{"formula": "gaseous butanol (BuOH)", "case": "C atom (bonded to 2 H and 2 C; C-C 1.51 to 1.52 Å), free molecule", "xc": "r²SCAN+rVV10", "C-H bond distance [Å]": 1.10}
{"formula": "clean (111) surface of bixbyite In2O3", "case": "reaction In* + 3 HCOOH(g) → In vacancy holding 3 H + In(HCOO)3(g) at a top In atom (originally bonded to 5 O), A = 1.78 nm² per surface cell", "xc": "HSE06-D3(BJ)//r²SCAN+rVV10", "remark": "r2SCAN+rVV10 missed its lab check on which materials etch; the last uptake includes an O atom's return to its site", "total reaction energy per atom removed [eV]": -0.72}
{"formula": "α-MoTe2", "case": "P_Mo defect", "xc": "HSE06", "d_min(P–Te), q = +1 [Å]": 2.60, "P displacement from the ideal lattice site, charge state +1 [Å]": 1.10, "d_min(P–Te), q = 0 [Å]": 2.60, "P displacement from the ideal lattice site, charge state 0 [Å]": 1.06, "d_min(P–Te), q = -1 [Å]": 2.60, "P displacement from the ideal lattice site, charge state -1 [Å]": 1.04}
{"formula": "low quartz (SiO2)", "case": "B_Si–Vac_O, charge +1, C1 symmetry, local vibrational mode: the 4th highest of 4, in a phonon gap", "xc": "r2SCAN", "remark": "its lab check passed, but had no case like this; may lie within the host's longitudinal optical band", "harmonic vibrational frequency [cm-1]": 912, "harmonic LVM frequency for ¹⁰B instead of ¹¹B at the defect B site [cm-1]": 918}
{"formula": "bare (110)-oriented molybdenum surface", "case": "surface Mo atom (bonded to 10 Mo, and to Mg of the adsorbate; 0.1 Å below the adsorbate-free surface's top heavy atom; one of 2 alike) beside intact adsorbed MgCp2, adsorbed at a surface density of 0.89 × 10¹⁴ per cm²", "xc": "r²SCAN on r²SCAN+rVV10 geometries", "remark": "partly dissociated, with a bond stretched by over 18%", "net Bader charge of the molybdenum atom in the ground state [e]": -0.27, "final-state Bader charge of Mo, including the core-hole charge [e]": -0.71}
{"formula": "Σ11(113)[1-10] symmetric tilt GB in fcc Al", "xc": "LAK + Landauer transport", "remark": "the same calculation in r2SCAN missed its lab check", "specific resistance (resistance × area) [fΩ m²]": 0.362, "R̄ [%]": 33.8, "Landauer–Büttiker conductance per unit area [×10¹⁵ S/m²]": 0.9337}
{"formula": "splitting of SiIOCH3* into CH3O* and SiI* on the NbSi2(10-12) surface with silicon as the outermost layer", "xc": "RPBE//rev-vdW-DF2", "remark": "not checked against measurements; the surface itself rearranges; a pose with a barely broken bond is lower", "reaction energy at infinite separation of the adsorbed species [eV]": -0.84}
{"formula": "reaction of adsorbed TaCl5 with adsorbed H to form adsorbed TaCl4 and adsorbed HCl on the Al-terminated (110) facet of Al3Ta", "xc": "harmonic transition-state theory on r²SCAN+rVV10//rev-vdW-DF2", "remark": "the same calculation in rev-vdW-DF2 missed its lab check on barriers; only an estimate, as no saddle converged", "log10 of the forward rate constant in s⁻¹ at 200 °C, per site at unit coverages": 0.7, "log10 of the forward rate constant in s⁻¹ at 300 °C, per site at unit coverages": 2.7, "log10 of the forward rate constant in s⁻¹ at 400 °C, per site at unit coverages": 4.0}